Formula  Symmetry  System  Functional  Remark  Result
InGa3Te4 (indium gallium telluride)  P3m1  -  PBE+D3(BJ)  -  lowest optical phonon frequency at Γ (imaginary shown as negative) 17.35 cm⁻¹
Ni-Ag-In compound NiAgIn3  P3m1  biaxially strained by +1% in the (10-10) plane, cell otherwise fixed  DFT (LDA)  -  DOS near EF (about ±0.2 eV) 0.301 states/eV per atom
LiAuRe2O8 (lithium gold rhenium oxide)  I-4  -  MACE-MPA-0+D3(BJ) (machine-learned potential)  -  formation energy -1.54 eV atom⁻¹
Zn4Te3Se  P-43m  -  DFT (LDA)  -  calculated density 5.844 g cm⁻³; mean nearest-neighbour distance 2.508 Å; unit-cell edge length a 5.901 Å; average distance from the Zn site to its 4 nearest neighbors 2.556 Å
Ga3AsSb2  P3m1  +2% (0001) biaxial strain  PBE+D3  -  DOS near EF (about ±0.2 eV) 0.052 states/eV per atom; elastic strain energy 6.820 meV/atom; half-trace of the in-plane stress tensor (compression negative) 2.148 GPa
SiSn  R-3m  -  GFN1-xTB (tight binding)  -  atomic volume 27.3 Å³ per atom
LaVAs2Cl2  Pm  -  PBE+D3(BJ)  -  formation energy -0.87 eV atom⁻¹
CdPbS2  P-4m2  on the lattice of CdHgS2  DFT (LDA)  -  lowest optical phonon frequency at Γ (imaginary shown as negative) -60.06 cm⁻¹
Tl2Ga2SbBi3  Pm  -1.2% biaxial strain in the (001) plane  PET-OMat-S (machine-learned potential)  -  atomic volume 30.6 Å³ per atom
ScInN2 (scandium indium nitride)  C2/m  -  DFT (LDA)  -  calculated smallest valence-to-conduction band gap at the same k-point 1.214 eV
Pb2SeTe  R-3m  -1% (0001) biaxial strain  DFT (PBE)  -  atomic volume 32.1 Å³ per atom
ZrS2 (zirconium disulfide)  -  atomically thin sheet, in the unit cell of SnS2  PET-MAD-S 1.6 (machine-learned potential)  without LO-TO splitting  ω_max(Γ) 345 cm⁻¹